CH3C(CH)O adsorbed on Ru(10-15); rev-vdW-DF2; sum of net atomic Bader charges over the adsorbate: -0.73 e; adsorbate-induced work function change, one adsorbate per 1.35 nm²: -0.35 eV; highest harmonic wavenumber of the adsorbate: 3043 cm^-1
Mo((CH3)3CN)2(N(CH3)2)2 adsorbed on Mo(110) precovered with 1.1 (CH3)3CN per nm², 1.75 nm² cell; rev-vdW-DF2 (remark: an adsorbed state may be short-lived); sum of net atomic Bader charges over the adsorbate: -1.61 e; work function change upon adsorption, ΔΦ: -0.89 eV; highest harmonic wavenumber of the adsorbate: 3064 cm^-1
Rh(hfac)(CO) adsorbed on Rh(211), hfac: hexafluoroacetylacetonate; rev-vdW-DF2; sum of net atomic Bader charges over the adsorbate: -0.81 e; adsorbate-induced work function change, one adsorbate per 1.78 nm²: 0.47 eV; highest harmonic wavenumber of the adsorbate: 3072 cm^-1
SiMe3F adsorbed on hydroxylated α-Al2O3(0001), with 15.3 bridging OH per nm², coverage 0.73 per nm², intact; r2SCAN+rVV10; adsorbate charge state from Bader charge analysis (net charge, electron gain negative): -0.01 e; E_vac(after adsorption) − E_vac(before adsorption): -0.13 eV